Calculated properties

* ZnPdGaO4 (space group C2/m, monoclinic): r²SCAN orbital-resolved DOS at EF for Zn 3d (eV⁻¹ per Zn atom) 0.002, orbital-resolved DOS at EF for Pd 4d (eV⁻¹ per Pd atom) 0.10, orbital-resolved DOS at EF for Ga 4s (eV⁻¹ per Ga atom) 0.00, orbital-resolved DOS at EF for Ga 4p (eV⁻¹ per Ga atom) 0.003, orbital-resolved DOS at EF for O 2p (eV⁻¹ per O atom) 0.029
* Tl2TaSCl5 (space group I4mm, tetragonal): r2SCAN + SOC spin-orbit-induced spin splitting in the valence band 0.00 meV, coefficient α of the SOC-induced valence-band spin splitting 0.06 eV Å, conduction-band spin splitting 0.00 meV, k-linear conduction-band spin-splitting coefficient 0.07 eV Å
* CaMg3Ga (space group P2_1/m, monoclinic): r²SCAN imaginary part of the interband dielectric function at 0.5 eV 74, imaginary part of the interband dielectric function at 0.75 eV 48, imaginary part of the interband dielectric function at 1 eV 38, imaginary part of the interband dielectric function at 1.25 eV 27, imaginary part of the interband dielectric function at 1.5 eV 21, imaginary part of the interband dielectric function at 2 eV 26
* AgAl11O17 (space group Ama2, orthorhombic): r²SCAN average volume of silver atoms by Bader partitioning 24.8 Å^3, average volume of aluminum atoms by Bader partitioning 3.3 Å^3, average volume of oxygen atoms by Bader partitioning 14.1 Å^3
* LaMn2Si (space group R3m, rhombohedral): r²SCAN elastic constant C11 147 GPa, elastic constant C12 28.9 GPa, elastic constant C13 32.2 GPa, elastic constant C33 123 GPa, elastic constant C44 49.1 GPa, elastic constant C14 11.7 GPa
* Y3Rh4Ge4 (space group Immm): r²SCAN average volume of yttrium atoms by Bader partitioning 14.6 Å^3, average volume of rhodium atoms by Bader partitioning 19.6 Å^3, average volume of germanium atoms by Bader partitioning 18.8 Å^3
* Rb2TeI2Br4 (space group I4/mmm, tetragonal): r2SCAN+rVV10 shifted to the HSE06 gap theoretical onset energy in excess of the band gap Eg 0.53 eV, direct absorption onset at α = 10 μm⁻¹ 2.56 eV, direct absorption coefficient at 589 nm 0.00 per μm, photovoltaic efficiency limit of a 0.5 μm film from direct optical transitions 10.0 %
* Ba3Sb (space group Pnma, orthorhombic): r2SCAN+rVV10 slope of ln(magnetic moment) vs. ln(volume) 0.28, bulk modulus of elasticity 15.6 GPa